## SnHf2SiO8 (I-4m2)
LAK results
remark: doubtful: the cell and its end members may not have kept one structure
formation energy referenced to the I41/amd phases of HfSiO4 and HfSnO4: 33.33 meV atom⁻¹